Simulation summary

* CsKZrS3 [C2/c], K on Cs's site, in the growth that favours it most: r2SCAN+rVV10 with HSE06 band edges (remark: further charges may be stable) defect formation energy E^f for a mid-gap Fermi level 0.28 eV
* beta-arsenic telluride: r2SCAN+rVV10 dNN(As–Te) 2.83 Å
* RbNaZn2P2 [P-3m1], P vacancy: DD-RSH-CAM (remark: further charges may be stable) (3+/2+) charge transition level above the VBM 0.06 eV, (3+/2+) charge transition level below the CBM 1.76 eV, (2+/+) charge transition level above the VBM 0.30 eV, (2+/+) charge transition level below the CBM 1.52 eV, (+/0) charge transition level above the VBM 1.41 eV, donor ionization energy (+/0) 0.41 eV
* SiSe2 (silicon diselenide) [P21/c, no. 14], (100) face, terminated by Se over Se and Si: r2SCAN+rVV10 cleavage energy 15.3 meV/Å^2, tensile surface stress τ averaged over in-plane directions 0.0 N/m
* Dy2ZrS5(100) surface [Pnma, no. 62], terminated by half a plane of Zr2S2 over 2 S, from the bulk band edges: r2SCAN (remark: 4f levels left out) valence band maximum below the vacuum level 5.5 eV
* BeCdSn2As4 [I-4], (121) surface, ending in half a plane of As over Sn: r2SCAN+rVV10 average surface energy of the two slab faces 0.82 J m⁻², mean tensile surface stress averaged over in-plane directions 1.1 N/m
* Mg2Cd2Te3Se [C2, no. 5], interstitial hydrogen: HSE06 (+/-) charge transition level above the VBM 1.41 eV, (+/-) charge transition level below the CBM 0.92 eV
* CdSiAs2 (cadmium silicon arsenide) [P-4m2, no. 115], (112) face, terminated by As over CdSi: r2SCAN surface energy γ 0.5 J m⁻²
* TlCl2 [I41/a], (101) surface, ending in TlCl over Cl, from the bulk band edges: HSE06 conduction band minimum below the vacuum level 4.3 eV
* BaHfF6 (barium hexafluorohafnate) [Cmme, no. 67], fluorine vacancy, Wyckoff position 16o (0.19, 0.13, 0.75): r2SCAN with HSE06 band edges (remark: further charges may be stable) number of unpaired spins in charge state +1 0.00, number of unpaired spins in charge state 0 1, number of unpaired spins in charge state -1 0.00
* Zn2InF8 [P-1, no. 2]: r2SCAN+rVV10 theoretical minimum direct energy gap 0.19 eV
* BiInO2(0001) surface [P63/mmc, no. 194], terminated by half a plane of Bi over O: r2SCAN tensile surface stress τ averaged over in-plane directions 2.0 N/m
* L12 Pt3Sn [Pm-3m], (100) surface, ending in PtSn over 2 Pt: r2SCAN E_vac − EF 4.7 eV
* CaB4S7 [Pmn21], Cl on S's site, site 4b at 0.12 0.33 0.47: HSE06 (+/0) charge transition level above the VBM 2.75 eV, donor ionization energy (+/0) 1.02 eV, acceptor ionization energy (0/-) 2.96 eV, (0/-) charge transition level below the CBM 0.81 eV
* Rb2CuBr3(001) surface [Pnma, no. 62], terminated by Rb over Br: r2SCAN+rVV10 surface energy γ 0.3 J m⁻²
* CsTmZnSe3 [Cmcm, no. 63], nickel dopant on a zinc site: DD-RSH-CAM (remark: 4f levels left out) acceptor ionization energy (0/-) 3.00 eV, (0/-) charge transition level below the CBM 0.67 eV
* Sr3Ta6Si4O26 [P-62m, no. 189], samarium dopant on a strontium site, defect formation energy minimized over growth conditions: r2SCAN with HSE06 band edges formation energy in the +1 charge state with the Fermi level at the valence band maximum -3.05 eV, formation energy in the 0 charge state with the Fermi level at the valence band maximum 1.65 eV
* NaAgZnF4 [Imma, no. 74], fluorine self-interstitial, defect formation energy minimized over growth conditions: r2SCAN with HSE06 band edges (remark: Its formation energy is below zero at every Fermi level, so either the crystal takes up this defect in bulk, or a competing phase that would limit it isn't listed) formation energy in the 0 charge state with the Fermi level at the valence band maximum -0.40 eV, formation energy in the -1 charge state with the Fermi level at the valence band maximum 2.22 eV
* NaAg2TcF8 [P2/m, no. 10]: r2SCAN+rVV10 hull distance 46 meV atom⁻¹, E_coh per atom 3.84 eV/atom, volumetric mass density 4.76 g/cm^3
* luzonite-type InGa3N4, cerium dopant on an indium site, equilibrated with the crystal's decomposition phases: r2SCAN with HSE06 band edges (remark: further charges may be stable) defect formation energy E^f for a mid-gap Fermi level 1.18 eV
* AgBiP2Se6 [R-3, no. 148], fluorine dopant on a selenium site, Wyckoff position 18f (0.0, 0.37, 0.63), at the chemical potential limit most favorable to the defect: r2SCAN+rVV10 with HSE06 band edges formation energy in the +1 charge state with the Fermi level at the valence band maximum 0.24 eV, formation energy in the -1 charge state with the Fermi level at the valence band maximum 1.98 eV
* Eu2PdH4(001) surface [Pnma, no. 62], terminated by EuPdH over H: r2SCAN site-projected magnetic moment of the outermost Eu atoms 6.80 μB
* In5As3S3(010) surface [Pmm2, no. 25], terminated by InAs over InAs and InS, from the bulk band edges: r2SCAN+rVV10 valence band maximum below the vacuum level 5.0 eV
* BiNbO4 (bismuth niobate) [Cmc21, no. 36], (010) face, terminated by O over Bi, from the bulk band edges: HSE06 conduction band minimum below the vacuum level 3.8 eV
* Cu2InAlTe4 [I-4], (110) surface, ending in Te over CuAl, from the bulk band edges: HSE06 valence band maximum below the vacuum level 5.3 eV
* Ag3AuS2(02-21) surface [R32, no. 155], terminated by S over Ag, from the bulk band edges: HSE06 conduction band minimum below the vacuum level 4.1 eV
* Cu2CdGeSe3S(010) surface [Cm, no. 8], terminated by CuSe over CdGeSeS, from the bulk band edges: HSE06 valence band maximum below the vacuum level 5.9 eV
* ZnZrNb2O8 [P2], O vacancy, site 2e at 0.28 0.8 0.81, in the growth that favours it most: r2SCAN with HSE06 band edges (remark: further charges may be stable) defect formation energy E^f for a mid-gap Fermi level -0.54 eV
* 4H-silicon carbide, P_{i} migration, 3+ charge state: r2SCAN (remark: this method missed its lab check) E_mig (within the (0 0 1) plane) 1.57 eV
* HfZr3O8 [I-42m], interstitial Zr: r2SCAN with HSE06 band edges (remark: further charges may be stable) number of unpaired spins in charge state +4 0.00, number of unpaired spins in charge state +2 0.00, number of unpaired spins in charge state +1 1, number of unpaired spins in charge state 0 0.00
* NbVO5 [Pnma, no. 62]: r2SCAN hull distance 0.0 meV atom⁻¹, E_coh per atom 6.33 eV/atom, volumetric mass density 3.22 g/cm^3
* Ni3O4 [Cmmm], (201) surface, ending in O over Ni3O2, from the bulk band edges: r2SCAN+U valence band maximum below the vacuum level 6.2 eV